Q: What does r2SCAN give for an O atom (neighbours Ga at 1.81 Å (which has 3 O), Ga at 2.07 Å (5 O), In at 2.29 Å (6 O); 2.25 Å from the defect) at an O vacancy (charge +1; the missing O was bonded to 3 Ga; nearest metals Ga at 1.2 Å, Ga at 1.8 Å, Ga at 3.3 Å, Ga at 3.6 Å and Ga at 3.6 Å) in indium gallium oxide (amorphous, 1 In per 5 Ga) (remark: a learned potential made the glass; this form is never the stable one in HSE06)?
A: The net s spin on the atom (in its PAW sphere) is 0.004 electrons and the net p spin on the atom (in its PAW sphere) is 0.047 electrons.

Q: What does transition-state theory on HSE06-D3(BJ)//r2SCAN+rVV10 give for the reaction O-H* + Ru(EtCp)(dmpd) → O-Ru(EtCp)* + Hdmpd (Ru(EtCp)(dmpd) = (2,4-dimethylpentadienyl)(ethylcyclopentadienyl)ruthenium) on OH-terminated amorphous TiO2 (4.1 OH nm⁻²) (1.46 nm² slab cell, gas phase at 10 Pa) (remark: r2SCAN+rVV10 missed its lab check on sticking probabilities; a lower path may exist; one patch of a glass that a learned potential made)?
A: The Arrhenius activation energy of the reaction from the adsorbed state (250 °C) is 0.95 eV, the log10 of the rate constant of the reaction from the adsorbed state in s⁻¹ (250 °C) is 2.6, the log10 of the reverse rate constant in s⁻¹ (250 °C) is 7.5 and the log10 of the forward rate per site in s⁻¹, ignoring the reverse reaction (250 °C) is 2.6.

Task: estimate the RPBE on r2SCAN+rVV10 geometries result for one Cu atom on free-standing pristine monolayer 1T-TiS2 (remark: the same calculation in r2SCAN+rVV10 missed its lab check).
Answer: binding energy (at its deepest site, against the free atom, positive if bound) 2.55 eV and energy relative to the free atom (at the transition state for passing through) -0.55 eV

Q: What does HSE06 give for the F interstitial (F_i) in wurtzite gallium nitride (total spin moment of 0 μB in the +1 charge state and 1 μB in the 0 charge state) (remark: one charge is never the lowest (negative U))?
A: The mass-weighted displacement ΔQ between the charge states (+1/0) is 5.01 amu^½ Å and the largest displacement of an atom between the charge states (+1/0) is 0.83 Å.

Task: estimate the r2SCAN on r2SCAN+rVV10 geometries result for an F atom (bonded to B; one of 2 alike) of intact adsorbed BF3 on Ir(111), with a quarter layer of O in fcc hollows (2×2) (coverage 0.98 per nm²) (remark: a bond of the surface opens).
Answer: Bader charge of F (ground state) -0.83 e, Bader charge of F (with the core hole, counting its charge) -0.01 e and adsorbate's gain of Bader electrons with the core hole (which overstates the charge transfer) 0.22

Task: estimate the one-shot HSE06 on r2SCAN+rVV10 orbitals and geometries result for a T-phase (P42/nmc) ZrO2 (101) film with 6 layers of metal ions and vacuum on both sides (indices referred to a 3.6 × 3.6 × 5.2 Å cell, clean surfaces, 2 Y substituting for Zr and 1 O vacancy per 45 Å² surface cell, dopants in the top cation layer) (remark: the same calculation in r2SCAN+rVV10 missed its lab check; the doped film is only metastable with the dopants in the middle).
Answer: segregation energy from the film's middle (negative if favorable) -0.528 eV per Y

Task: estimate the ωB97M-V//ωB97X-D3(BJ) result for the gas-phase ion-pair formation e⁻ + TeOBr → TeBr⁺ + O⁻ + e⁻ (remark: not checked against measurements).
Answer: thermochemical threshold energy at 0 K 10.64 eV

Q: What does r2SCAN+rVV10 give for tetragonal HfO2:Ce (P42/nmc, Ce at 12.5% of cations) (zero external stress, random alloy modelled by one Hf28Ce4O64 SQS) (remark: not checked against measurements; the tetragonal cell is distorted, and is tetragonal only on average)?
A: The Hill bulk modulus is 235 GPa and the Hill shear modulus is 84 GPa.

Task: estimate the HSE06 result for the polar Pca2₁ phase of HfO2 with 6.25 cat.% In and 6.25 cat.% Ta (zero external stress, random alloy modelled by one Hf28In2Ta2O64 SQS).
Answer: mean static permittivity (at fixed strain) 21.3, static permittivity along the long axis a (at fixed strain) 18.7, static permittivity along b (at fixed strain) 23.3 and static permittivity along the polar axis c (at fixed strain) 22.0

Q: What does r2SCAN+rVV10 give for Pca2₁ Hf0.5Zr0.5O2 with 12.5% Ce on the cation sites ((111) thin film under -2% biaxial strain, one quasirandom Hf14Zr14Ce4O64 supercell)?
A: The mean Bader charge of Ce is 2.41 e, the mean Bader charge of Hf is 2.73 e, the mean Bader charge of Zr is 2.69 e and the mean Bader charge of O is -1.33 e.

Task: estimate the harmonic transition-state theory on r2SCAN+rVV10//rev-vdW-DF2 result for the reaction CH2C(CH)CH2O* + O* → CH2C(C)CH2O* + OH* on Ru(10-15) (remark: the same calculation in rev-vdW-DF2 missed its lab check on barriers).
Answer: log10 of the forward rate constant in s⁻¹ (200 °C, per site at unit coverages) 0.7, log10 of the forward rate constant in s⁻¹ (300 °C, per site at unit coverages) 2.8, log10 of the forward rate constant in s⁻¹ (400 °C, per site at unit coverages) 4.4 and log10 of the backward rate constant in s⁻¹ (300 °C, per site at unit coverages) -0.3

Q: What does r2SCAN-D4//ωB97X-D3(BJ) give for the gas-phase protolysis TiF4 + (CH3)2NNH2 → Ti(CH3N(CH3)NH)F3 + HF (remark: the same calculation in ωB97M-V missed its lab check on transition metals' reaction enthalpies)?
A: The reaction enthalpy at 298 K is 40.2 kJ/mol.